DFT results

HISS predicts that V_O in a-In-Ga-Zn-O (In:Ga:Zn = 1:3:6) (number of atoms: 154, sample index: 5) (remark: a learned potential made the glass; not checked against measurements) has a transition level below conduction band (+2/0, between each charge's most stable site) of 0.35 eV.
r2SCAN+rVV10 gives Ir_4 adsorbed on O-for-N substituted TiN(111) (the next N layer fully replaced by O) (lowest-energy structure found, unreacted with the surface) (remark: this method missed its lab check; an idealized termination) an energy per atom relative to the bulk metal of 3.44 eV and a binding energy per atom against free atoms (positive if bound) of 4.13 eV.
HSE06 ΔSCF gives a Ga atom (bonded to 1 H at 1.76 Å and 4 N at 1.99 to 2.03 Å; bonded to the added H; 1.6 Å into the GaN from the interface at the N face (000-1) of GaN) at interstitial H (charge -1; 2.2 Å into the GaN from the interface at the N face (000-1) of GaN) in a stack of Al2O3 on (0001)-oriented GaN (remark: atoms' shifts narrowly missed their lab check; one small model of the interface; the glass has partly ordered) a core-level Ga 2p binding-energy shift (relative to the same atom without the defect) of -0.77 eV.
ωB97M-V//ωB97X-D3(BJ) predicts that the gas-phase dissociative ionization e⁻ + SeOF2 → SeOF + F⁺ + 2 e⁻ (remark: not checked against measurements) has a thermochemical threshold energy at 0 K of 21.11 eV.
r2SCAN+rVV10 with PBEsol's Born charges and ε∞ gives a cell of 16 MgO formula units in the NaCl structure with 4 Be substituting for Mg (one quasi-random cell, (001) film at 0% biaxial strain, space group P1, pseudocubic axes a ≤ b, single domain at 0 K and fixed strain) (remark: this method missed its lab check; r2SCAN+rVV10 misses the rise in permittivity seen in real (Be,Mg)O films) a lowest principal static permittivity of 8.69, a middle principal static permittivity of 9.09 and a highest principal static permittivity of 11.0.
rev-vdW-DF2 gives N adsorbed on free-standing single-layer 2H-WS2 (remark: the same atoms are lower as another defect; such values missed their lab check) a transition level above valence band (+1/0) of 0.29 eV, a transition level below conduction band (+1/0) of 1.57 eV, a transition level relative to the vacuum level (+1/0) of -5.63 eV, a transition level above valence band (0/-1) of 1.13 eV, a transition level below conduction band (0/-1) of 0.74 eV and a transition level relative to the vacuum level (0/-1) of -4.80 eV.
rev-vdW-DF2 gives cyclo[CCCHCHCHCH] adsorbed on Rh(211) a shortest bond from adsorbate C to surface Rh of 2.03 Å and a longest C-C bond length within the adsorbate of 1.45 Å.
PBEsol + Landauer transport predicts that the MoSi2(110)/F/MoSi2(110) contact (C11b leads, 2.8 F atoms/nm²) (stack order bottom → top, close-packed rows ∥) (remark: the same calculation in r2SCAN missed its lab check on sharp joins of pure metals; an idealized interface; sensitive to the cell, as the crystal has few channels) has a specific resistance of 28.9 fΩ m², a mean electron reflection probability of 77.8 % and a Landauer conductance per area of 0.02692 ×10¹⁵ S/m².
HISS gives Au on Hf's site in monoclinic HfO2 (space group P21/c) (net spin 1 μB at charge 0 and 0 μB at charge -1) (remark: one charge is never the lowest (negative U)) a mass-weighted displacement ΔQ between the charge states (0/-1) of 3.58 amu^½ Å and a largest displacement of an atom between the charge states (0/-1) of 0.18 Å.
PBE0-D3(BJ)//ωB97X-D3(BJ) predicts that the splitting of a free ZrCl(OH)2 molecule into neutral Zr(OH)2 and Cl fragments (remark: not checked against measurements; a ground state's spin is unsure) has a bond dissociation energy at 0 K of 5.40 eV.
ωB97M-V//ωB97X-D3(BJ) predicts that gaseous SiH2(OH) (name: dihydrido(hydroxo)silicon) has a change in the cation's energy on relaxing from the neutral's geometry of -1.06 eV and a change in the anion's energy on relaxing from the neutral's geometry of -0.63 eV.
r2SCAN+rVV10 predicts that a 6-atom Rh cluster on bare β-Mo2N(001) (unreacted with the surface) (remark: this method missed its lab check; the program warned about an electronic state; the slab's magnetism may be an artefact; the flat form isn't level) has an energy of the heaped or upright form less the flat-lying form of 0.27 eV.